Calculated properties

1. amorphous InGaZnO4 of low density (5.24 g/cm³), O atom (bonded to 1 In and 2 Ga; 2.86 Å from the defect) at an O vacancy holding two H (charge +2; as one H on metal and a hydroxyl; the missing O was bonded to 1 In, 1 Ga and 1 Zn; nearest metals Ga at 1.6 Å, Zn at 2.0 Å, Zn at 3.0 Å, In at 3.0 Å and In at 3.6 Å): DFT (r2SCAN) (remark: such values missed their lab check; a learned potential made the glass) ¹⁷O C_Q 5.33 MHz, electric-field-gradient (EFG) asymmetry η 0.57